Calculated properties

## cubic Y₂O₃, complex of a calcium-for-yttrium substitution and a silicon-for-yttrium substitution (Ca_Y–Si_Y), charge -1, spin 1/2, on the Y site with 6 O at a mean 2.28 Å and the Y site with 6 O at a mean 2.28 Å, about C1 symmetry, nucleus: Y with 6 O at 2.20 to 2.66 Å, with the most spin
HSE06 results
remark: this charge is never the stable one
Voronoi spin population of the atom: 0.231 electrons
local s-channel spin population (PAW-sphere projection): 0.017 electrons
p-orbital spin population in the atom's PAW sphere: 0.035 electrons
d-orbital spin population in the atom's PAW sphere: 0.101 electrons
f-electron spin density integrated over the atomic PAW sphere: 0.002 electrons

## hexagonal GaN, silver-for-gallium substitution (Ag_Ga), charge +1, spin 3/2, about C3v symmetry, nucleus: Ag with 4 N at 2.14 Å, part of the defect and with the most spin
HSE06 results
Voronoi spin population of the atom: 0.540 electrons
local s-channel spin population (PAW-sphere projection): -0.024 electrons
p-orbital spin population in the atom's PAW sphere: 0.045 electrons
d-orbital spin population in the atom's PAW sphere: 0.458 electrons
f-electron spin density integrated over the atomic PAW sphere: 0.003 electrons

## monoclinic HfO₂, complex of a carbon-for-oxygen substitution and a tungsten-for-hafnium substitution (C_O–W_Hf), charge +1, spin 1/2, on the O site with 4 Hf at a mean 2.20 Å, about C1 symmetry, nucleus: W with 6 O at 1.89 to 2.25 Å and 1 C at 1.91 Å, part of the defect, 1.91 Å from the atom with the most spin
HSE06 results
remark: this charge is never the stable one
Voronoi spin population of the atom: -0.024 electrons
local s-channel spin population (PAW-sphere projection): -0.010 electrons
d-orbital spin population in the atom's PAW sphere: -0.027 electrons
f-electron spin density integrated over the atomic PAW sphere: 0.007 electrons

## ordered Hf₀.₅Zr₀.₅O₂ [No. 7], tungsten-for-hafnium substitution (W_Hf), polar orthorhombic phase, Hf and Zr in alternate (001) planes, charge -2, spin 1, about C1 symmetry, nucleus: Hf with 7 O at 2.06 to 2.24 Å, 3.29 Å from the atom with the most spin
DD-PBE0 on HSE06 geometries results
remark: this charge is never the stable one
Voronoi spin population of the atom: 0.022 electrons

## α-quartz SiO2 [P3221], Hf on Si's site next to S on O's site, charge +1, spin 1/2, about C1 symmetry, nucleus: Hf with 5 O at 1.89 to 2.54 Å and 1 S at 2.74 Å, part of the defect, 2.74 Å from the atom with the most spin
DD-PBE0 on HSE06 geometries results
Voronoi spin population of the atom: -0.011 electrons

## HfSiO4 [I41/amd], La on Hf's site next to P on Si's site, charge -1, spin 1/2, about C1 symmetry, nucleus: Si with 4 O at 1.62 to 1.63 Å, 3.29 Å from the atom with the most spin
r2SCAN on HSE06 geometries results
remark: this charge is never the stable one
Voronoi spin population of the atom: 0.009 electrons

## cubic InP [No. 216], manganese-for-indium substitution (Mn_In), charge -1, spin 5/2, about Td symmetry, nucleus: Mn with 4 P at 2.48 Å, part of the defect and with the most spin
PBEsol on HSE06 geometries results
Voronoi spin population of the atom: 4.392 electrons

## tetragonal GeO₂, chromium-for-germanium substitution (Cr_Ge), charge 0, spin 1, about D2h symmetry, nucleus: Ge with 6 O at 1.86 to 1.91 Å, 2.87 Å from the atom with the most spin, mean of 2 alike
PBEsol on HSE06 geometries results
Voronoi spin population of the atom: 0.011 electrons

## 3C-GaP, complex of a magnesium-for-gallium substitution and a phosphorus vacancy defect (Mg_Ga–v_P), charge +1, spin 1/2, about C3v symmetry, nucleus: Ga with 3 P at 2.32 Å, with the most spin, mean of 3 alike
DD-PBE0 on HSE06 geometries results
remark: this charge is never the stable one
Voronoi spin population of the atom: 0.173 electrons

## hexagonal La₂O₃, zinc-for-lanthanum substitution (Zn_La), charge +1, spin 1, about Cs symmetry, nucleus: La with 7 O at 2.34 to 2.79 Å, 2.79 Å from the atom with the most spin, mean of 2 alike
DD-PBE0 on HSE06 geometries results
remark: a lower, rearranged state exists
Voronoi spin population of the atom: -0.005 electrons

## β-Ga₂O₃ [No. 12], complex of a lithium-for-gallium substitution and a titanium-for-gallium substitution (Li_Ga–Ti_Ga), charge +2, spin 3/2, on the Ga site with 4 O at a mean 1.84 Å and the Ga site with 6 O at a mean 2.00 Å, about Cs symmetry, nucleus: Ga with 6 O at 1.93 to 2.06 Å, 4.4 Å from the atom with the most spin, mean of 2 alike
PBEsol on HSE06 geometries results
remark: the ground state is unsure
Voronoi spin population of the atom: -0.005 electrons

## zinc-blende Si₀.₅Ge₀.₅, manganese interstitial defect (Mnᵢ), an ordered alloy, charge +2, spin 5/2, about Td symmetry, nucleus: Si with 4 Ge at 2.40 to 2.47 Å and 1 Mn at 2.51 Å, 2.51 Å from the atom with the most spin, mean of 4 alike
DD-PBE0 on HSE06 geometries results
Voronoi spin population of the atom: 0.061 electrons